Simulation summary

α-quartz GeO2 (P3_221); r²SCAN, quasi-harmonic to first order; c-axis CTE at 300 K (r2SCAN) 2.2 ×10⁻⁶ K⁻¹; vs lab value: GeO2 (phase not stated): linear thermal expansion coefficient = 2 10⁻⁶/K (along c, 300 K)